Calculated properties

| compound | symmetry | method | remark | result |
|---|---|---|---|---|
| ZnZr2 | I4/mmm | RPBE + Boltzmann transport with electron-phonon scattering | the same calculation in r2SCAN missed its lab check; the lattice has imaginary phonons at 295 K in one or more functionals | phonon-limited resistivity at 295 K (along a) 50.0 μΩ cm; phonon-limited resistivity at 295 K (along c) 73.6 μΩ cm; phonon-limited resistivity at 295 K (from the conductivity's mean over directions) 56.0 μΩ cm; electron mean free path at 295 K, as ρλ over the phonon-limited resistivity 1.95 nm |
| Au3Cd | Pm-3m | RPBE + Boltzmann transport | the same calculation in r2SCAN missed its lab check | phonon-limited resistivity at 295 K 7.24 μΩ cm; phonon-limited resistivity at 373 K 9.18 μΩ cm; phonon-limited resistivity at 673 K 16.7 μΩ cm |
| Ni2LaSi | R-3m | r2SCAN + SOC + Boltzmann transport | the same calculation in r2SCAN missed its lab check | phonon-limited resistivity at 295 K (along a) 12.3 μΩ cm; phonon-limited resistivity at 295 K (along c) 47.3 μΩ cm; phonon-limited resistivity at 295 K (averaged over directions) 16.3 μΩ cm |
| BiPd | P63/mmc | r2SCAN + SOC + Boltzmann transport | the same calculation in r2SCAN missed its lab check | phonon-limited resistivity at 295 K (along a) 13.3 μΩ cm; phonon-limited resistivity at 295 K (along c) 17.0 μΩ cm; phonon-limited resistivity at 295 K (averaged over directions) 14.4 μΩ cm |
| TaPd | P4/nmm | r2SCAN + Boltzmann transport with electron-phonon scattering | this method missed its lab check | phonon-limited resistivity at 295 K (along a) 11.8 μΩ cm; phonon-limited resistivity at 295 K (along c) 24.9 μΩ cm; phonon-limited resistivity at 295 K (from the conductivity's mean over directions) 14.3 μΩ cm; electron mean free path at 295 K, as ρλ over the phonon-limited resistivity 8.39 nm |
| fluorite-type In2Au | - | PBEsol + Boltzmann transport with electron-phonon scattering | the same calculation in r2SCAN missed its lab check | phonon-limited resistivity at 295 K 7.58 μΩ cm; electron mean free path at 295 K, as ρλ over the phonon-limited resistivity 14.7 nm |
| V2B3 | Cmcm | r2SCAN + Boltzmann transport | this method missed its lab check | phonon-limited resistivity at 295 K (along a) 12.7 μΩ cm; phonon-limited resistivity at 295 K (along b) 16.5 μΩ cm; phonon-limited resistivity at 295 K (along c) 10.5 μΩ cm; phonon-limited resistivity at 295 K (averaged over directions) 12.8 μΩ cm |
| Ti2Rh | I4/mmm | r2SCAN + Boltzmann transport with electron-phonon scattering | this method missed its lab check | phonon-limited resistivity at 295 K (along a) 8.08 μΩ cm; phonon-limited resistivity at 295 K (along c) 15.8 μΩ cm; phonon-limited resistivity at 295 K (from the conductivity's mean over directions) 9.65 μΩ cm; electron mean free path at 295 K, as ρλ over the phonon-limited resistivity 15.3 nm |
| MoSi2-type PdTi2 | - | r2SCAN + Boltzmann transport with electron-phonon scattering | this method missed its lab check | phonon-limited resistivity at 295 K (along a) 13.7 μΩ cm; phonon-limited resistivity at 295 K (along c) 19.7 μΩ cm; phonon-limited resistivity at 295 K (from the conductivity's mean over directions) 15.2 μΩ cm; electron mean free path at 295 K, as ρλ over the phonon-limited resistivity 7.31 nm |
| L12 Ru3Nb | - | r2SCAN + Boltzmann transport | this method missed its lab check; the mean free path is too short for Boltzmann transport to be reliable | phonon-limited resistivity at 295 K 12.8 μΩ cm; phonon-limited resistivity at 373 K 16.6 μΩ cm; phonon-limited resistivity at 673 K 31.1 μΩ cm |
| L12 InZr3 | - | RPBE + Boltzmann transport with electron-phonon scattering | the same calculation in r2SCAN missed its lab check | phonon-limited resistivity at 295 K 33.1 μΩ cm; electron mean free path at 295 K, as ρλ over the phonon-limited resistivity 4.62 nm |
| Al3Cu2 | P-3m1 | PBEsol + Boltzmann transport | the same calculation in r2SCAN missed its lab check | phonon-limited resistivity at 295 K (along a) 6.76 μΩ cm; phonon-limited resistivity at 295 K (along c) 8.41 μΩ cm; phonon-limited resistivity at 295 K (averaged over directions) 7.24 μΩ cm |